First-principles data

Task: estimate the HSE06 at r2SCAN's lattice result for the Al_Hf defect in monoclinic HfO2 (P2_1/c) (charge -1, C1 symmetry, atom: the defect's Al, with 6 O as neighbours).
Answer: Einstein wavenumber ν̃_E in the stiffest direction with the remaining atoms held fixed 400 cm-1

Q: What does r²SCAN give for the H_i defect in bromellite (BeO) (charge +1, C3v symmetry, atom: the defect's H, with 1 O as neighbours)?
A: The Einstein wavenumber ν̃_E in the stiffest direction with the remaining atoms held fixed is 3775 cm-1, the single-atom vibrational frequency along the axis of intermediate stiffness with all other atoms frozen is 585 cm-1 and the lowest vibrational wavenumber from the single-atom partial Hessian (all other atoms frozen) is 582 cm-1.

Q: What does r²SCAN give for Cl_O-Be_Ga in beta-Ga2O3 (charge 0, at a 4-fold site of Ga and a 3-fold site of O, Cs symmetry, atom: the defect's Be, with 3 O and 1 Cl as neighbours)?
A: The Einstein wavenumber ν̃_E in the stiffest direction with the remaining atoms held fixed is 761 cm-1, the single-atom vibrational frequency along the axis of intermediate stiffness with all other atoms frozen is 693 cm-1 and the lowest vibrational wavenumber from the single-atom partial Hessian (all other atoms frozen) is 458 cm-1.

Q: What does r²SCAN give for C_Si-Au_Si in Si (charge 0, Cs but nearly C3v symmetry, atom: the defect's C, with 3 Si and 1 Au as neighbours)?
A: The Einstein wavenumber ν̃_E in the stiffest direction with the remaining atoms held fixed is 603 cm-1, the single-atom vibrational frequency along the axis of intermediate stiffness with all other atoms frozen is 596 cm-1 and the lowest vibrational wavenumber from the single-atom partial Hessian (all other atoms frozen) is 481 cm-1.

Q: What does r²SCAN give for H_i-In_Ga in GaN (charge -1, Cs symmetry, atom: the defect's H, with 2 Ga and 1 In as neighbours)?
A: The Einstein wavenumber ν̃_E in the stiffest direction with the remaining atoms held fixed is 1490 cm-1, the single-atom vibrational frequency along the axis of intermediate stiffness with all other atoms frozen is 1346 cm-1 and the lowest vibrational wavenumber from the single-atom partial Hessian (all other atoms frozen) is 1173 cm-1.

Task: estimate the HSE06 at r2SCAN's lattice result for V_Si-O_N in sinoite (N2OSi2) (charge -3, C1 symmetry, atom: the defect's O, with 2 Si as neighbours).
Answer: Einstein wavenumber ν̃_E in the stiffest direction with the remaining atoms held fixed 1056 cm-1

Task: estimate the r²SCAN result for V_Hf-F_O in hafnon (HfO4Si) (charge -3, Cs symmetry, atom: the defect's F, with 1 Si and 1 Hf as neighbours).
Answer: Einstein wavenumber ν̃_E in the stiffest direction with the remaining atoms held fixed 667 cm-1, single-atom vibrational frequency along the axis of intermediate stiffness with all other atoms frozen 292 cm-1 and lowest vibrational wavenumber from the single-atom partial Hessian (all other atoms frozen) 225 cm-1

Task: estimate the HSE06 at r2SCAN's lattice result for C_N-Be_Al in AlN (charge 0, C3v symmetry, atom: the defect's C, with 3 Al as neighbours).
Answer: Einstein wavenumber ν̃_E in the stiffest direction with the remaining atoms held fixed 713 cm-1

Q: What does r²SCAN give for Ga on Si's site next to N on O's site in α-quartz SiO2 (P3221) (charge -1, C1 symmetry, atom: the defect's N, with 1 Si and 1 Ga as neighbours)?
A: The Einstein wavenumber ν̃_E in the stiffest direction with the remaining atoms held fixed is 881 cm-1, the single-atom vibrational frequency along the axis of intermediate stiffness with all other atoms frozen is 463 cm-1 and the lowest vibrational wavenumber from the single-atom partial Hessian (all other atoms frozen) is 275 cm-1.

Q: What does r²SCAN give for N_C-Cl_C in 4H-CSi (P6_3mc) (4H polytype, charge +2, C1 symmetry, atom: the defect's N, with 3 Si as neighbours)?
A: The Einstein wavenumber ν̃_E in the stiffest direction with the remaining atoms held fixed is 779 cm-1, the single-atom vibrational frequency along the axis of intermediate stiffness with all other atoms frozen is 759 cm-1 and the lowest vibrational wavenumber from the single-atom partial Hessian (all other atoms frozen) is 319 cm-1.

Task: estimate the r²SCAN result for H_i-C_O in baddeleyite (O2Zr) (charge +1, at a 3-fold site of O, C1 symmetry, atom: the defect's H, with 1 C and 1 Zr as neighbours).
Answer: Einstein wavenumber ν̃_E in the stiffest direction with the remaining atoms held fixed 2995 cm-1, single-atom vibrational frequency along the axis of intermediate stiffness with all other atoms frozen 1309 cm-1 and lowest vibrational wavenumber from the single-atom partial Hessian (all other atoms frozen) 648 cm-1

Q: What does r²SCAN give for C on S's site in 2H-WS2 (P63/mmc) (2H polytype, at the measured lattice, charge 0, C3v symmetry, atom: the defect's C, with 3 W as neighbours)?
A: The Einstein wavenumber ν̃_E in the stiffest direction with the remaining atoms held fixed is 652 cm-1, the single-atom vibrational frequency along the axis of intermediate stiffness with all other atoms frozen is 645 cm-1 and the lowest vibrational wavenumber from the single-atom partial Hessian (all other atoms frozen) is 624 cm-1.

Task: estimate the r²SCAN result for the B_Ge defect in Ge (at the measured lattice, charge -1, Td symmetry, atom: the defect's B, with 4 Ge as neighbours).
Answer: Einstein wavenumber ν̃_E in the stiffest direction with the remaining atoms held fixed 517 cm-1, single-atom vibrational frequency along the axis of intermediate stiffness with all other atoms frozen 517 cm-1 and lowest vibrational wavenumber from the single-atom partial Hessian (all other atoms frozen) 516 cm-1

Task: estimate the r²SCAN result for H_i-O_F in cubic CaF2 (Fm-3m) (charge 0, C3v symmetry, atom: the defect's O, with 1 H, 4 Ca and 6 F as neighbours).
Answer: Einstein wavenumber ν̃_E in the stiffest direction with the remaining atoms held fixed 963 cm-1, single-atom vibrational frequency along the axis of intermediate stiffness with all other atoms frozen 327 cm-1 and lowest vibrational wavenumber from the single-atom partial Hessian (all other atoms frozen) 325 cm-1

Q: What does r²SCAN give for Ta_Hf-N_O in monoclinic HfO4Zr (Pc) (polar orthorhombic phase, Hf and Zr in alternate (001) planes, charge 0, at a 4-fold site of O, C1 symmetry, atom: the defect's N, with 1 Ta, 2 Zr, 1 Hf and 4 O as neighbours)?
A: The Einstein wavenumber ν̃_E in the stiffest direction with the remaining atoms held fixed is 703 cm-1, the single-atom vibrational frequency along the axis of intermediate stiffness with all other atoms frozen is 612 cm-1 and the lowest vibrational wavenumber from the single-atom partial Hessian (all other atoms frozen) is 517 cm-1.

Q: What does r²SCAN give for interstitial H in InGaZnO4 (P2/m) (Ga and Zn ordered in rows, charge +1, C1 but nearly Cs symmetry, atom: the defect's H, with 1 O as neighbours)?
A: The Einstein wavenumber ν̃_E in the stiffest direction with the remaining atoms held fixed is 3555 cm-1, the single-atom vibrational frequency along the axis of intermediate stiffness with all other atoms frozen is 834 cm-1 and the lowest vibrational wavenumber from the single-atom partial Hessian (all other atoms frozen) is 667 cm-1.